DFT results

extra Ru in BPSG doped at 3 B and 2 P per 14 Si, net charge +3, Fermi energy at midgap, cell average over ground-state sites
functional: HSE06 on r²SCAN geometries
remark: not checked against measurements; the glass is a bond-switching model
E$_{sol}$ vs. isolated Ru atom: 2.60 eV